{"compound": "2H-ScCuO2", "space_group": "No. 194", "system": "+1.5% uniaxial deformation along [0001]", "method": "GLLB-SC", "electron band mass [m_e]": 0.72}
{"compound": "MgLaPt2Al2", "space_group": "No. 164", "method": "r2SCAN", "lattice constant a [angstrom]": 4.378, "lattice constant c [angstrom]": 7.164, "ρ_calc [g cm⁻³]": 8.481, "mean nearest-neighbour distance [angstrom]": 2.711}
{"compound": "NaHfPO5", "space_group": "No. 15", "method": "HSE06", "calculated energy gap [eV]": 6.4}
{"compound": "GeGaBiSe", "space_group": "P3m1", "method": "BLYP+D3", "remark": "doubtful: it relaxed to a cell whose proportions differ from the given one's by over 8%", "Hill-averaged shear modulus G_H [GPa]": 16.39, "VRH Young's modulus [GPa]": 41.96, "elastic modulus C11 [GPa]": 71.85, "elastic modulus C12 [GPa]": 20.75, "elastic modulus C13 [GPa]": 19.95}
{"compound": "CdInAlSe4", "space_group": "No. 82", "method": "PBEsol", "electron band mass [m_e]": 0.15}
{"compound": "Y2PtZnO6", "space_group": "No. 148", "method": "r2SCAN", "volume [Å3/atom]": 12}
{"compound": "In2ScPd3", "space_group": "No. 123", "method": "LDA (VWN)", "calculated energy gap [eV]": 0.0}
{"compound": "RbNaRhF6", "space_group": "No. 149", "method": "PBEsol", "ρ_calc [g cm⁻³]": 3.297, "mean nearest-neighbour distance [angstrom]": 2.060, "lattice constant a [angstrom]": 5.697, "lattice constant c [angstrom]": 5.828, "average nearest-neighbor distance at the 6-coordinate Rh site [angstrom]": 1.918}
{"compound": "Ti2NbB4", "space_group": "Immm", "method": "MS0", "volume [Å3/atom]": 10}
{"compound": "C7H6ClN3O4S2", "space_group": "P1", "system": "+1.5% biaxial strain in the (001) plane", "method": "r2SCAN+D3(BJ)-ATM", "remark": "doubtful", "electron band mass [m_e]": 4.77}
{"compound": "InGa4P2As3", "space_group": "No. 44", "system": "-1% uniaxial deformation along [010]", "method": "SG4", "harmonic average of the effective mass of holes over crystal directions [m_e]": 0.305}
{"compound": "Ta2MoWCo8", "space_group": "No. 115", "method": "vdW-DF3-opt1", "DOS near E_F (about ±0.4 eV) [states/eV per atom]": 1.584}
{"compound": "CuPS3", "space_group": "No. 136", "method": "PBEsol", "harmonic average of the effective mass of holes over crystal directions [m_e]": 1.198}
{"compound": "Sn2PtTe6", "space_group": "P-3m1", "method": "r2SCAN", "DOS near E_F (about ±0.2 eV) [states/eV per atom]": 0.328}
{"compound": "orthorhombic Sb2Se3", "space_group": "No. 62", "system": "+4.5% [001]/[010] shear strain", "method": "rev-vdW-DF2", "calculated energy gap [eV]": 0.8, "measured": "unstrained Sb2Se3 (orthorhombic, Pnma): band gap 1.2 eV"}
{"compound": "Ti7W6O30", "space_group": "P3", "method": "r2SCAN", "lattice constant a [angstrom]": 5.156, "lattice constant c [angstrom]": 23.00, "ρ_calc [g cm⁻³]": 6.013, "mean nearest-neighbour distance [angstrom]": 1.852}
{"compound": "Sc8AsP3Sb4", "space_group": "No. 139", "method": "r2SCAN+SOC", "volume [Å3/atom]": 22}
{"compound": "PtAu15", "space_group": "No. 187", "method": "PBEsol", "frequency of the lowest Γ-point optical mode (negative values denote imaginary frequencies) [cm⁻¹]": 29.14}
{"compound": "ZrSnS2Se2", "space_group": "P3m1", "method": "GLLB-SC", "harmonic average of the effective mass of holes over crystal directions [m_e]": 0.393}
{"compound": "HfGeN2O", "space_group": "No. 9", "system": "-0.5% (001) biaxial strain", "method": "HSE06", "calculated energy gap [eV]": 4.8}
{"compound": "BaZnCu2P2", "space_group": "No. 164", "method": "SevenNet-0 (machine-learned potential)", "volume [Å3/atom]": 18}
{"compound": "Mg3Zn3S4Se2", "space_group": "No. 156", "system": "under uniaxial strain of +2% in the [1-100] direction, other dimensions fixed", "method": "PBEsol", "harmonic average of the effective mass of holes over crystal directions [m_e]": 0.442, "E(ε) − E(0) [meV per atom]": 2.331, "uniaxial normal stress (compression negative) [GPa]": 1.823}
{"compound": "V5Ni", "space_group": "No. 194", "method": "PBEsol", "DOS near E_F (about ±0.4 eV) [states/eV per atom]": 1.189}
{"compound": "CSe", "space_group": "Pnma", "system": "at 1 GPa", "method": "LDA", "electron band mass [m_e]": 1.09}